DFT results

Task: estimate the DFT (PBE) result for CuPt-ordered Ga$_{0.5}$Al$_{0.5}$As.
Answer: V/N 24 Å³ per atom

Task: estimate the DFT (PBE) result for Cu$_{2}$AlB$_{2}$ in Cmmm.
Answer: V/N 11 Å³ per atom